amorphous HfO₂ with 6.7 OH per 100 Å² of surface, (cyclopentadienyl)tris(dimethylamido)hafnium adsorbed on a full inhibitor layer of 3-hexyne (bound by hexyne + H* → C6H11*; 2.5 per nm²), less one molecule per cell,, 1.19 nm² cell, gas at 10 Pa by transition-state theory on optB88-vdW//r2SCAN+rVV10 (remark: not checked against measurements; one patch of a glass that a learned potential made; with estimated vibrations) => log10 θ_mol,eq (fractional, non-reactive) at 250 °C -2.6
amorphous SiO2 with 4.1 OH per nm², butyl(dimethylamino)dimethylsilane adsorbed, 1.45 nm² cell, gas at 10 Pa by transition-state theory on HSE06-D3(BJ)//r2SCAN+rVV10 (remark: not checked against measurements; one patch of a glass that a learned potential made; the slab has a lower form) => log10 θ_mol,eq (fractional, non-reactive) at 250 °C -3.6
Si(100)-(2×1), with one H on each dimer atom, tricarbonyl(trimethylenemethane)ruthenium adsorbed on a full inhibitor layer of butylphosphonic acid (bound by BuPO3H2 + H* → PC4H10O3* + H2; 5.1 per nm²), 1.18 nm² cell, gas at 10 Pa by transition-state theory on rev-vdW-DF2//r2SCAN+rVV10 (remark: not checked against measurements; with estimated vibrations) => log10 θ_mol,eq (fractional, non-reactive) at 250 °C -9.7
amorphous Ta₂O₅ with 4.7 OH per 100 Å² of surface, bis(ethylcyclopentadienyl)ruthenium adsorbed on a full inhibitor layer of aniline (bound by aniline + OH* → C6H6N* + H2O; 3.9 per nm²), 1.27 nm² cell, gas at 10 Pa by transition-state theory on r2SCAN+rVV10 (remark: not checked against measurements; one patch of a glass that a learned potential made; the slab has a lower form; with estimated vibrations) => log10 θ_mol,eq (fractional, non-reactive) at 250 °C -8.4
amorphous Si₃N₄ with 4.3 NH₂ and 4.3 NH per 100 Å² of surface, AlCl3 adsorbed, 1.16 nm² cell, gas at 10 Pa by transition-state theory on ωB97M-V//r2SCAN+rVV10 (remark: not checked against measurements; one patch of a glass that a learned potential made; the slab has a lower form) => log10 θ_mol,eq (fractional, non-reactive) at 250 °C 0.0
clean (110) facet of Mo, tetrakis(dimethylamido)hafnium adsorbed on a full inhibitor layer of butanal (bound by butanal → C4H7O* + ½ H2; 5.9 per nm²), less one molecule per cell,, 1.54 nm² cell, gas at 10 Pa by transition-state theory on r2SCAN+rVV10 (remark: not checked against measurements; with estimated vibrations) => log10 θ_mol,eq (fractional, non-reactive) at 250 °C -8.7
pristine TiN(100), tricarbonyl(2,3-dimethylbutadiene)ruthenium adsorbed on a full inhibitor layer of butanal (bound by butanal → C4H7O* + ½ H2; 5.6 per nm²), 1.78 nm² cell, gas at 10 Pa by transition-state theory on r2SCAN+rVV10 (remark: not checked against measurements; with estimated vibrations) => log10 θ_mol,eq (fractional, non-reactive) at 250 °C -9.5
clean (0001) facet of Ru, AlCl3 adsorbed on a full inhibitor layer of aniline (bound by aniline → C6H6N* + ½ H2; 1.9 per nm²), 1.57 nm² cell, gas at 10 Pa by transition-state theory on optB88-vdW//r2SCAN+rVV10 (remark: not checked against measurements; with estimated vibrations) => log10 θ_mol,eq (fractional, non-reactive) at 250 °C 0.0